Compound & System & Theory & Remark & Result \\
\hline
an isolated pair of neutral F and Kr atoms & lowest electronic state found, relative to the separate atoms & scalar-relativistic CCSD(T) & not checked against measurements & potential energy of interaction with the atoms 0.45 Å apart 912.7 eV; potential energy of interaction with the atoms 0.5 Å apart 679.2 eV; potential energy of interaction with the atoms 0.6 Å apart 397.5 eV; potential energy of interaction with the atoms 0.7 Å apart 235.9 eV; potential energy of interaction with the atoms 0.8 Å apart 138.4 eV; potential energy of interaction with the atoms 0.9 Å apart 81.71 eV \\
isolated system of one neutral tin atom and one neutral hafnium atom & lowest electronic state found, relative to the separated-atom limit & scalar-relativistic MP2 & not checked against measurements; lacks spin-orbit coupling, which matters here & potential energy of interaction with the atoms 1.8 Å apart 7.668 eV; potential energy of interaction with the atoms 2 Å apart 1.384 eV; potential energy of interaction with the atoms 2.2 Å apart -1.517 eV; potential energy of interaction with the atoms 2.4 Å apart -2.646 eV \\
isolated system of one neutral fluorine atom and one neutral bismuth atom & lowest electronic state found, relative to the separated-atom limit & scalar-relativistic PBE0 & not checked against measurements & potential energy of interaction with the atoms 0.6 Å apart 656.6 eV; potential energy of interaction with the atoms 0.7 Å apart 384.5 eV; potential energy of interaction with the atoms 0.8 Å apart 235.2 eV \\
an isolated pair of neutral O and Xe atoms & lowest electronic state found, relative to the separate atoms & scalar-relativistic CCSD(T) & not checked against measurements & potential energy of interaction with the atoms 1.1 Å apart 43.77 eV; potential energy of interaction with the atoms 1.2 Å apart 25.55 eV; potential energy of interaction with the atoms 1.3 Å apart 14.56 eV; potential energy of interaction with the atoms 1.4 Å apart 8.066 eV; potential energy of interaction with the atoms 1.5 Å apart 4.313 eV; potential energy of interaction with the atoms 1.6 Å apart 2.222 eV \\
isolated system of one neutral antimony atom and one neutral hafnium atom & lowest electronic state found, relative to the separated-atom limit & scalar-relativistic MP2 & not checked against measurements; lacks spin-orbit coupling, which matters here & potential energy of interaction with the atoms 1.1 Å apart 182.7 eV; potential energy of interaction with the atoms 1.2 Å apart 120.3 eV; potential energy of interaction with the atoms 1.3 Å apart 79.52 eV; potential energy of interaction with the atoms 1.4 Å apart 52.71 eV; potential energy of interaction with the atoms 1.5 Å apart 34.76 eV; potential energy of interaction with the atoms 1.6 Å apart 22.78 eV \\
isolated system of one neutral krypton atom and one neutral technetium atom & lowest electronic state found, relative to the separated-atom limit & scalar-relativistic CCSD(T) & not checked against measurements & potential energy of interaction with the atoms 1 Å apart 194.1 eV; potential energy of interaction with the atoms 1.1 Å apart 125.4 eV; potential energy of interaction with the atoms 1.2 Å apart 82.28 eV; potential energy of interaction with the atoms 1.3 Å apart 54.80 eV; potential energy of interaction with the atoms 1.4 Å apart 36.68 eV; potential energy of interaction with the atoms 1.5 Å apart 24.72 eV \\
isolated system of one neutral cobalt atom and one neutral selenium atom & lowest electronic state found, relative to the separated-atom limit & scalar-relativistic Hartree-Fock & not checked against measurements & potential energy of interaction with the atoms 1.2 Å apart 42.79 eV; potential energy of interaction with the atoms 1.3 Å apart 27.42 eV; potential energy of interaction with the atoms 1.4 Å apart 17.55 eV; potential energy of interaction with the atoms 1.5 Å apart 11.08 eV; potential energy of interaction with the atoms 1.6 Å apart 6.791 eV; potential energy of interaction with the atoms 1.8 Å apart 2.089 eV \\
an isolated pair of neutral He and Cr atoms & lowest electronic state found, relative to the separate atoms & scalar-relativistic CCSD(T) & not checked against measurements; less sure, as one determinant describes the pair poorly & potential energy of interaction with the atoms 0.05 Å apart 9667.5 eV \\
isolated system of one neutral manganese atom and one neutral hafnium atom & lowest electronic state found, relative to the separated-atom limit & scalar-relativistic MP2 & not checked against measurements; lacks spin-orbit coupling, which matters here; far from CCSD(T), as second order isn't enough & potential energy of interaction with the atoms 1.2 Å apart 35.24 eV \\
isolated system of one neutral zinc atom and one neutral osmium atom & lowest electronic state found, relative to the separated-atom limit & scalar-relativistic r²SCAN & not checked against measurements; lacks spin-orbit coupling, which matters here & potential energy of interaction with the atoms 1.6 Å apart 10.43 eV; potential energy of interaction with the atoms 1.8 Å apart 3.503 eV; potential energy of interaction with the atoms 2 Å apart 0.414 eV; potential energy of interaction with the atoms 2.2 Å apart -0.710 eV; potential energy of interaction with the atoms 2.4 Å apart -0.944 eV \\
isolated system of one neutral antimony atom and one neutral bismuth atom & lowest electronic state found, relative to the separated-atom limit & scalar-relativistic PBE0 & not checked against measurements & potential energy of interaction with the atoms 0.9 Å apart 591.7 eV; potential energy of interaction with the atoms 1 Å apart 375.5 eV; potential energy of interaction with the atoms 1.1 Å apart 240.2 eV \\
isolated system of one neutral zinc atom and one neutral gallium atom & lowest electronic state found, relative to the separated-atom limit & scalar-relativistic MP2 & not checked against measurements; less sure, as one determinant describes the pair poorly & potential energy of interaction with the atoms 0.9 Å apart 171.1 eV \\